formula & space group & functional & bulk modulus [GPa] \\
\hline
NiAu$_{2}$ intermetallic & I4/mmm, tetragonal & HSE06 & 160 \\
HfW$_{3}$S$_{6}$Te$_{2}$ & P3m1, trigonal & rVV10 & 52 \\
CdPb3Se3Te & R3m & LDA & 30 \\
SrLaPd$_{2}$Sb$_{2}$ (strontium lanthanum palladium antimonide) & P$\bar{3}$m1, trigonal & PET-OMat-S (machine-learned potential) & 64 \\